First-principles data

formula; space group; method; result
tetragonal Ti₁₂NiAl₃; P4/mmm; DFT-r2SCAN; largest local spin moment inside an integration sphere 0.66 μB
monoclinic NaFe₃(SO₄)₂(OH)₆; C2; r2SCAN+U; largest local spin moment inside an integration sphere 4.04 μB
rhombohedral Co₃Zn₂Ga₂; R3̄m; DFT-r2SCAN; largest local spin moment inside an integration sphere 1.08 μB
RuOF2; P21; DFT-r2SCAN; "largest local spin moment inside an integration sphere 0.72 μB; energy of the lowest competing magnetic order relative to the lowest altermagnetic order -2.4 meV per magnetic atom"
tetragonal Nb₂Co₂Zn; P4/mbm; DFT-r2SCAN; "largest local spin moment inside an integration sphere 0.86 μB; mean spin splitting ⟨ΔEs⟩ of the filled bands (topmost 1 eV) 0.056 eV; splitting between spin-up and spin-down bands averaged over the bottom 1 eV of empty states 0.089 eV; max. current spin polarization P_max 12 %"
Fe(CO3)(SO4); P-1; r2SCAN+U+rVV10; largest local spin moment inside an integration sphere 3.92 μB
orthorhombic Cu₂MgO₄; Cmcm; DFT-r2SCAN; "largest local spin moment inside an integration sphere 0.87 μB; energy of the lowest competing magnetic order relative to the lowest altermagnetic order -180 meV per magnetic atom"
orthorhombic VCr₂Si; Ama2; DFT-r2SCAN; "largest local spin moment inside an integration sphere 0.98 μB; energy of the lowest competing magnetic order relative to the lowest altermagnetic order -4.7 meV per magnetic atom"